{"formula": "hydroxylated hexagonal La2O3(0001), with 10.0 OH per nm²", "case": "Cl atom (in Cl3Ti; bonded to Ti, and to La of the surface; accepting 2 H bonds from O; one of 2 alike) of the adsorbed product of the step O-H* + TiCl4 → O-TiCl3* + HCl, coverage 0.83 per nm²", "xc": "PBEsol ΔSCF on r2SCAN+rVV10 geometries", "remark": "not checked against measurements; one of several forms of this termination; the surface is metastable, as it has a lower form; the product may have lower forms; a little less sure, as it converged slowly", "Cl 2p3/2 XPS chemical shift referenced to the Cl atom bonded to Ti in the free TiCl₄ molecule [eV]": -4.00}
{"formula": "clean anatase TiO₂(101)", "case": "Cl atom (in ClH2Si; bonded to Si, and to Ti of the surface) of reacted SiH2Cl2 (split into ClH2Si (on O and Ti) and Cl (on Ti)), adsorbate coverage of 0.86 per nm²", "xc": "HSE06 ΔSCF on r2SCAN+rVV10 geometries", "remark": "not checked against measurements; other products may be lower", "Cl 2p3/2 XPS chemical shift referenced to the Cl atom bonded to Si in the free SiH₂Cl₂ molecule [eV]": -1.39}
{"formula": "β-Ga₂O₃ (010) surface without adsorbates", "case": "Cl atom (in Cl3Zr; bonded to Zr, and to Ga of the surface; one of 2 alike) of reacted ZrCl4 (split into Cl3Zr (on Ga and O) and Cl (on Ga)), adsorbate coverage of 0.73 per nm²", "xc": "PBEsol ΔSCF on r2SCAN+rVV10 geometries", "remark": "not checked against measurements; the surface is metastable, as it has a lower form; other products may be lower", "Cl 2p3/2 XPS chemical shift referenced to the Cl atom bonded to Zr in the free ZrCl₄ molecule [eV]": -1.34}
{"formula": "ZrO₂(-111) (monoclinic, hydroxylated, bridging OH at 4.5 nm⁻²)", "case": "Cl atom (bonded to Si) of intact adsorbed SiCl4, adsorbate coverage of 0.75 per nm²", "xc": "r2SCAN ΔSCF on r2SCAN+rVV10 geometries", "remark": "not checked against measurements; partly dissociated, with a bond stretched by over 18%; a bond of the surface opens", "Cl 2p3/2 XPS chemical shift referenced to the Cl atom bonded to Si in the free SiCl₄ molecule [eV]": -3.48, "initial-state contribution to the Cl 2p3/2 core-level shift relative to Cl bonded to Si in gas-phase SiCl₄ [eV]": -2.20, "Cl 2p3/2 core-level shift minus its initial-state part, relative to Cl bonded to Si in gas-phase SiCl₄ [eV]": -1.28}
{"formula": "bare W(110) surface", "case": "Cl atom (bonded to Ta, and to W of the surface; one of 2 alike) of intact adsorbed TaCl5, adsorbate coverage of 0.88 per nm²", "xc": "r2SCAN ΔSCF on r2SCAN+rVV10 geometries", "remark": "not checked against measurements; partly dissociated, with a bond stretched by over 18%; at best metastable, as a reacted form is lower", "ΔE_B(Cl 2p3/2) + Φ(adsorbate-free surface), relative to the average over 5 Cl bonded to Ta in gaseous TaCl₅ [eV]": -1.83, "initial-state part of the Cl 2p3/2 shift (relative to Cl bonded to Ta in gaseous TaCl5, a mean over 5 such atoms, after adding the adsorbate-free surface's work function) [eV]": 0.53, "final-state (screening) part of the Cl 2p3/2 shift (relative to Cl bonded to Ta in gaseous TaCl5, a mean over 5 such atoms, after adding the adsorbate-free surface's work function) [eV]": -2.36}
{"formula": "pristine surface of amorphous Al₂O₃", "case": "Cl atom (bonded to B) of intact adsorbed BCl3, adsorbate coverage of 0.90 per nm²", "xc": "r2SCAN ΔSCF on r2SCAN+rVV10 geometries", "remark": "not checked against measurements; one small patch, and a learned potential made the glass; at best metastable, as a reacted form is lower; a bond of the surface opens", "Cl 2p3/2 XPS chemical shift referenced to the Cl atom bonded to B in the free BCl₃ molecule [eV]": -1.69, "initial-state contribution to the Cl 2p3/2 core-level shift relative to Cl bonded to B in gas-phase BCl₃ [eV]": -0.78, "Cl 2p3/2 core-level shift minus its initial-state part, relative to Cl bonded to B in gas-phase BCl₃ [eV]": -0.91}
{"formula": "clean (111) facet of bixbyite-structured In₂O₃", "case": "Cl atom (in Cl3Ti; bonded to Ti, and to In of the surface) of reacted TiCl4 (split into Cl3Ti (on In and O) and Cl (on In)), adsorbate coverage of 0.56 per nm²", "xc": "PBEsol ΔSCF on r2SCAN+rVV10 geometries", "remark": "not checked against measurements; other products may be lower", "Cl 2p3/2 XPS chemical shift referenced to the Cl atom bonded to Ti in the free TiCl₄ molecule [eV]": -2.20}
{"formula": "α-cristobalite SiO₂(101) slab with single (Q3) silanols at a coverage of 4.9 nm⁻²", "case": "Cl atom (in ClH3NSi; bonded to Si) of the adsorbed product of the step O-SiHCl2* + NH3 → O-SiHCl(NH2)* + HCl (earlier: SiHCl3 binds at O-H and loses Cl as HCl), adsorbate coverage of 0.61 per nm²", "xc": "PBEsol ΔSCF on r2SCAN+rVV10 geometries", "remark": "not checked against measurements; the product may have lower forms", "Cl 2p3/2 XPS chemical shift referenced to the Cl atom bonded to Si in the free SiHCl₃ molecule [eV]": -0.62}
{"formula": "bare Pd(111) surface", "case": "Cl atom (bonded to 3 Pd of the surface) of reacted SiCl4 (split into Cl3Si (on Pd) and Cl (on Pd)), adsorbate coverage of 0.95 per nm²", "xc": "PBEsol ΔSCF on r2SCAN+rVV10 geometries", "remark": "not checked against measurements; other products may be lower", "ΔBE(Cl 2p3/2) vs. Cl bonded to Si in SiCl₄(g) (adsorbate-free surface work function Φ added) [eV]": -3.15}
{"formula": "Si(100)-(2×1), with one OH and one H on each dimer, and every OH on the same side of the row", "case": "Cl atom (in Cl3Sn; bonded to Sn; accepting an H bond from O; one of 3 alike) of reacted SnCl4 (split into Cl3Sn (on Si) and Cl (on Si)), coverage 0.85 per nm²", "xc": "r2SCAN ΔSCF on r2SCAN+rVV10 geometries", "remark": "not checked against measurements; the surface is metastable, as it has a lower form; other products may be lower", "Cl 2p3/2 XPS chemical shift referenced to the Cl atom bonded to Sn in the free SnCl₄ molecule [eV]": -2.90, "initial-state contribution to the Cl 2p3/2 core-level shift relative to Cl bonded to Sn in gas-phase SnCl₄ [eV]": -1.27, "Cl 2p3/2 core-level shift minus its initial-state part, relative to Cl bonded to Sn in gas-phase SnCl₄ [eV]": -1.63}
{"formula": "bare Cu(111)", "case": "Cl atom (bonded to Si, and to Cu of the surface; one of 2 alike) of intact adsorbed SiCl3, coverage 1.14 per nm²", "xc": "PBEsol ΔSCF on r2SCAN+rVV10 geometries", "remark": "not checked against measurements", "ΔBE(Cl 2p3/2) vs. Cl bonded to H in HCl(g) (adsorbate-free surface work function Φ added) [eV]": -3.51}
{"formula": "bare Ir(111) surface", "case": "Cl atom (bonded to 3 Ir of the surface) of the adsorbed product of the step WCl5 → WCl4* + Cl*, adsorbate coverage of 0.98 per nm²", "xc": "PBEsol ΔSCF on r2SCAN+rVV10 geometries", "remark": "not checked against measurements; the product may have lower forms", "ΔBE(Cl 2p3/2) vs. Cl bonded to H in HCl(g) (adsorbate-free surface work function Φ added) [eV]": -2.95}
{"formula": "bare C54-phase TiSi₂(001)", "case": "Cl atom (bonded to Ti of the surface) of reacted SiMe2Cl2 (split into C2H6ClSi (on Si and Ti) and Cl (on Ti)), adsorbate coverage of 0.64 per nm²", "xc": "PBEsol ΔSCF on r2SCAN+rVV10 geometries", "remark": "not checked against measurements; the thin slab distorts; the surface is metastable, as it has a lower form; other products may be lower", "core-level Cl 2p3/2 binding-energy shift (relative to Cl bonded to Si in gaseous SiMe2Cl2, after adding the adsorbate-free surface's work function) [eV]": -3.77}
{"formula": "bare Ni(111) surface", "case": "Cl atom (bonded to 3 Ni of the surface) of the adsorbed product of the step MoO2Cl2 → MoO2Cl* + Cl*, adsorbate coverage of 1.20 per nm²", "xc": "r2SCAN ΔSCF on r2SCAN+rVV10 geometries", "remark": "not checked against measurements; the product may have lower forms", "ΔBE(Cl 2p3/2) vs. Cl bonded to Mo in MoO₂Cl₂(g) (adsorbate-free surface work function Φ added) [eV]": -3.01, "Cl 2p3/2 BE shift, initial-state part (adsorbate-free surface WF added, reference: Cl bonded to Mo in gas-phase MoO₂Cl₂) [eV]": -0.09, "Cl 2p3/2 BE shift due to final-state effects, referenced to Cl bound to Mo in MoO₂Cl₂ vapor (WF of the adsorbate-free surface added to the BE) [eV]": -2.92}